First-principles data

According to r²SCAN, a Zn atom (neighbours O at 1.88, 1.96, 2.00 and 2.00 Å; nearest metal In at 3.07 Å; 2.68 Å from the defect) at interstitial H (charge 0; as H on metal; nearest metals Zn at 1.8 Å, Ga at 2.0 Å, Zn at 2.7 Å, In at 3.1 Å and Ga at 3.1 Å) in amorphous InGaZnO4 cooled from the melt at 270 K/ps (remark: a learned potential made the glass; the structure isn't a minimum in HSE06; this form is never the stable one in HSE06) has a local s spin magnetization inside the PAW sphere of -0.002 electrons, a p-electron spin moment of the atom within its PAW sphere of -0.002 electrons and a l = 2 spin population in the atom's PAW augmentation sphere of 0.001 electrons.